{"formula": "BN", "sg": "I-4m2", "case": "neutral B antisite on the N site (BN), under -2% of biaxial strain in the (001) plane, 32-atom cell", "xc": "GFN1-xTB (tight binding)", "remark": "doubtful", "theoretical widest gap near the Fermi level [eV]": 9.026, "theoretical gap between filled and empty levels [eV]": 0.000, "experimental value": "undoped BN (hexagonal, P63/mmc): band gap = 6.4 eV (approximate)"}
{"formula": "Al2AsBi", "sg": "R3m", "case": "(11-20) facet, 8.5 Å film", "xc": "HSE06", "ionization potential [eV]": 4.99}